GGA-PBEsol predicts that Al2ZnLa4 (space group R-3m) (remark: without LO-TO splitting) has a highest Γ-point phonon frequency of 229 cm⁻¹.

PET-MAD-S 1.6 (machine-learned potential) gives GaRuMg (space group I4mm) (remark: without LO-TO splitting) a highest Γ-point phonon frequency of 321 cm⁻¹.

PET-MAD-S 1.6 (machine-learned potential) gives AgPdY2 (space group P4/mmm) (remark: without LO-TO splitting) a highest Γ-point phonon frequency of 168 cm⁻¹.

GGA-PBEsol predicts that Ta2Hf2C3 (space group C2/m) (remark: without LO-TO splitting) has a highest Γ-point phonon frequency of 713 cm⁻¹.

GGA-PBEsol gives GaIn2La3 (space group P-3m1) (remark: without LO-TO splitting) a highest Γ-point phonon frequency of 145 cm⁻¹.

SevenNet-0+D3(BJ) (machine-learned potential) predicts that Bi2ZnF12 (space group P-1) (remark: without LO-TO splitting) has a highest Γ-point phonon frequency of 532 cm⁻¹.

MACE-MPA-0 (machine-learned potential) gives PtNiSi (space group P4/nmm) (remark: without LO-TO splitting) a highest Γ-point phonon frequency of 414 cm⁻¹.

PET-OMAD-S (machine-learned potential) predicts that GaCu2BaS4 (space group I-42m) (remark: without LO-TO splitting) has a highest Γ-point phonon frequency of 363 cm⁻¹.

MACE-MPA-0 (machine-learned potential) predicts that Cu3ScY2 (space group P4/mmm) (remark: without LO-TO splitting) has a highest Γ-point phonon frequency of 169 cm⁻¹.

GGA-PBEsol gives AlCoVTi (space group F-43m) (remark: without LO-TO splitting) a highest Γ-point phonon frequency of 348 cm⁻¹.

rigid-ion Morse (force field) predicts that BaMgO2 (space group P4/nmm) (remark: without LO-TO splitting) has a highest Γ-point phonon frequency of 614 cm⁻¹.

PET-MAD-S 1.6 (machine-learned potential) gives ordered Cs0.2Rb0.8Br (space group Immm) (remark: without LO-TO splitting) a highest Γ-point phonon frequency of 105 cm⁻¹.

GGA-PBEsol predicts that Zr2TiVC4 (space group R3m) (remark: without LO-TO splitting) has a highest Γ-point phonon frequency of 698 cm⁻¹.

GGA-PBEsol predicts that Ti4AuZnC2 (space group P-6m2) (remark: without LO-TO splitting) has a highest Γ-point phonon frequency of 645 cm⁻¹.

GGA-PBEsol gives SnRuLa3 (space group P2_1/m) (remark: without LO-TO splitting) a highest Γ-point phonon frequency of 166 cm⁻¹.

PET-MAD-S 1.6 (machine-learned potential) predicts that Cu2CaGeSe4 (space group I-42m) (remark: without LO-TO splitting) has a highest Γ-point phonon frequency of 265 cm⁻¹.